Formula & Space group & Theory & Remark & Result \\
\hline
In0.5625Ga0.4375As/In0.25Al0.4375Ga0.3125As0.8125P0.1875 on In0.375Al0.625As(001) & - & HSE06+SOC & - & electron barrier from the first layer into the second 0.627 eV; hole barrier from the first layer into the second 0.309 eV; calculated first layer's gap 0.625 eV; calculated second layer's gap 1.56 eV \\
I41/a SrAu2O4(110) on P6322 BaAl2O4(10-10) & - & r²SCAN+rVV10 with HSE06 band edges & - & valence offset (film less substrate) 0.482 eV; conduction offset (film less substrate) -2.02 eV \\
tetragonal MoO₂ (101)/Cu (110) stack, coincidence cell 3 & - & r²SCAN+rVV10 & - & work of separation 1.98 J/m²; shortest distance across 1.87 Å \\
AuTl₂ & I4/mcm & r2SCAN & - & bulk modulus 46 GPa \\
HoRh (111)/YPt₂ (111) stack & - & r²SCAN+rVV10 & - & work of separation 3.28 J/m²; shortest distance across 2.54 Å; contact potential 0.196 eV \\
InTe (100) on an AlInP₂ (100) [zincblende (110)] substrate & - & r²SCAN+rVV10 with HSE06 band edges & this method failed a lab check: a barrier's change between two metals on one substrate & electron barrier 1.06 eV; hole barrier 1.13 eV \\
ScAl₃ (111)/MgCu₂ (111) stack & - & r²SCAN+rVV10 & - & work of separation 3.24 J/m²; shortest distance across 2.49 Å; contact potential -0.111 eV \\
ZnSe (100)/ZnAl₂Se₄ (100) heterojunction & - & r²SCAN+rVV10 with HSE06 band edges & - & valence offset (film less substrate) 0.450 eV; conduction offset (film less substrate) -0.437 eV \\